## interstitial O near the interfaces of the Si(001)/SiO2/ZrO2 stack, 0.2 Å into the amorphous SiO2 from interface 3, the second interface of SiO2 with ZrO2, bonded to 1 O + 2 Zr at charge 0, bonded to 2 Zr at charge -2
TASK results
remark: one site in one model; shallow levels aren't counted; the defect moves or rebonds away from this site; its depth differs with its charge
stable charge across the gap of Si: -2 e

## B_Si associated with H near the interface between SiO2 and Si(001), model 3, 7.7 Å on the silicon side of interface no. 1
HSE06 hybrid DFT results
remark: one site in one model; shallow levels aren't counted
stable charge across the gap of Si: 0.00 e

## silicon vacancy close to the Si(001)/Si4O5N2 interface, depth 5.1 Å in Si (interface 1), site coordinated by 4 Si
TASK results
remark: one site in one model; shallow levels aren't counted; a nearby site is lower; a lower state of another sort isn't counted
stable charge across the gap of Si: 0.00 e

## interstitial O near the interfaces of the Si(001)/SiO2/HfO2 stack, 1.9 Å into the amorphous HfO2 from interface 2, the first interface of SiO2 with HfO2, bonded to 2 Hf + 1 O at charge 0, bonded to 3 Hf at charge -2
r2SCAN meta-GGA results
remark: one site in one model; shallow levels aren't counted
stable charge across the gap of Si: -2 e